Computed values

Ba2SrTaO6 in P21/c / DFT-r2SCAN / states at the Fermi level per eV per atom of its element (Ba 5d) 0.052 / states at the Fermi level per eV per atom of its element (Sr 4d) 0.033 / states at the Fermi level per eV per atom of its element (Ta 5d) 0.010 / states at the Fermi level per eV per atom of its element (O 2p) 0.66